Q: What does HSE06 hybrid DFT give for ordered Cd0.15Zn0.85O [Pmm2]?
A: The density is 5.87 g/cm³ and the energy above competing phases is 26 meV/atom.

Task: estimate the r2SCAN meta-GGA result for HgAs2 [P4_32_12].
Answer: density 7.35 g/cm³ and cohesive energy 2.07 eV/atom